DFT results

HSE06 with spin–orbit coupling gives hole transport in AuSbF6 in Fm-3m a thermopower at room temperature for a doping level of 1e+18 cm⁻³ of 783 μV/K, a thermopower at room temperature for a doping level of 1e+19 cm⁻³ of 585 μV/K, a thermopower at room temperature for a doping level of 1e+20 cm⁻³ of 386 μV/K and a thermopower at room temperature for a doping level of 1e+21 cm⁻³ of 187 μV/K.
r2SCAN with spin–orbit coupling predicts that hole transport in α-Zn2V2O7 in C2/c has a thermopower at room temperature for a doping level of 1e+18 cm⁻³ of 649 μV/K, a thermopower at room temperature for a doping level of 1e+19 cm⁻³ of 451 μV/K, a thermopower at room temperature for a doping level of 1e+20 cm⁻³ of 257 μV/K and a thermopower at room temperature for a doping level of 1e+21 cm⁻³ of 93 μV/K.
HSE06 with spin–orbit coupling gives electrons in the conduction band of ScInS2 in R-3m a thermopower at room temperature for a doping level of 1e+18 cm⁻³ of -546 μV/K, a thermopower at room temperature for a doping level of 1e+19 cm⁻³ of -349 μV/K, a thermopower at room temperature for a doping level of 1e+20 cm⁻³ of -164 μV/K and a thermopower at room temperature for a doping level of 1e+21 cm⁻³ of -47 μV/K.
HSE06 gives hole transport in Sn2WO5 in P21/c a thermopower at room temperature for a doping level of 1e+18 cm⁻³ of 687 μV/K, a thermopower at room temperature for a doping level of 1e+19 cm⁻³ of 488 μV/K, a thermopower at room temperature for a doping level of 1e+20 cm⁻³ of 291 μV/K and a thermopower at room temperature for a doping level of 1e+21 cm⁻³ of 101 μV/K.